Computed values

r2SCAN+rVV10 run on BaSnO2 in P21/c finished: modulus of rigidity = 27 GPa, Young's modulus = 70 GPa
r2SCAN run on AgSi15C16 in Cm finished: formation enthalpy = -0.08 eV/atom
r2SCAN run on monoclinic Cu2GeS3 finished: density = 4.48 g/cm3, E_compound − E_competing phases = 9 meV/atom, cohesive energy of the solid = 3.82 eV/atom; vs observed: density = 4.36 g/cm³
r2SCAN run on CoFeTiGe in F-43m finished: modulus of rigidity = 108 GPa, Young's modulus = 270 GPa
r2SCAN run on YHf3Ir2 in Pmc21 finished: modulus of rigidity = 41 GPa, Young's modulus = 112 GPa
r2SCAN+rVV10 run on ordered Sr0.5Ca0.5O2 in C2 finished: cell volume per atom = 13.6 Å³ per atom
r2SCAN run on Mg3Pd3Zn2 in Immm, (010) surface finished: E_surf = 1.23 J m⁻²
r2SCAN run on TlWCl6 in Cm finished: max. atomic moment = 0.56 μB, μ0M = 0.00 T, energy gain of the FM state over the most stable alternative spin configuration = -1 meV per magnetic atom